First-principles data

compound & system & method & remark & result \\
\hline
fluorite-type NiSi2(110)/cubic Gd2O3(110) junction & - & r2SCAN+rVV10 & - & shortest distance across the interface 1.72 Å; dipole-induced potential shift at the interface 2.80 eV \\
tetragonal AgAlSe2(110) on a cubic AlAs(110) substrate & - & r2SCAN+rVV10 with HSE06 band edges & this method missed its lab check & valence-band offset (film minus the substrate) -0.50 eV; conduction-band offset (film minus the substrate) -0.17 eV \\
S substituting for N at the Pt(001)/GaN(0001) interface & 1.42×10¹⁴/cm² & HSE06 hybrid DFT & a lone dopant may differ; an idealized interface; the same calculation in r2SCAN failed its lab check on Si and Ge & relative energy (N site in bulk-like GaN vs. main interface site) 2.10 eV; energy difference ΔE when replacing N in the fourth GaN atomic layer, measured from the main interface site 0.95 eV; energy at the N site in the second atomic layer of GaN relative to the main interface site 0.00 eV \\
tetragonal K2PdCl4(111) on a tetragonal BiOBr(001) substrate & - & r2SCAN+rVV10 with HSE06 band edges & - & valence-band offset (film minus the substrate) 0.68 eV \\
4H-SiC channel with an a-La0.7Zr0.3O1.65 dielectric & - & r2SCAN meta-GGA & a learned potential made the glass & mass density of the insulator 5.916 g/cc; optical dielectric constant of the insulator 4.278 \\
Ti3Au contact to H-terminated diamond(001) & - & r2SCAN meta-GGA & - & interfacial energy γ 2.24 J m-2 \\
NiAl(110) on top of TiO2-ended SrTiO3(001) (cubic perovskite type) & - & r2SCAN+rVV10 & this method failed a lab check: a work of adhesion's change between two substrates & ideal work of separation 1.41 J m-2; metal–substrate work of adhesion Wa (not exceeding 2σ_metal) 1.41 J m-2; Young–Dupré contact angle 107 degrees \\
GaAs channel with an a-Sm0.9Al0.1O1.09N0.27 dielectric & - & r2SCAN with hybrid band edges & a learned potential made the glass; this method failed its lab check; 4f levels left out & conduction band discontinuity (insulator relative to the semiconductor) 1.511 eV; valence band discontinuity (barrier for holes) 1.001 eV \\
Cu(111) on top of KTaO3(110) (cubic perovskite type) & - & r2SCAN+rVV10 & - & film–substrate separation 1.72 Å \\
Au contact to AlGaSb2(110) & - & r2SCAN meta-GGA & - & interfacial energy γ 0.08 J m-2 \\
interface of InxGa1−xP (x = 0.5) with GaAs1−xPx (x = 0.3125) on a (001) GaAs substrate & - & HSE06+SOC & - & conduction-band offset (second layer minus the first layer) -0.011 eV; valence-band offset (first layer minus the second layer) -0.379 eV; theoretical bandgap of the first layer 1.940 eV; theoretical bandgap of the second layer 1.550 eV \\
orthorhombic ScGe(010)/β-BeO2H2(011) junction & - & r2SCAN+rVV10 & - & shortest distance across the interface 2.11 Å; dipole-induced potential shift at the interface 0.83 eV \\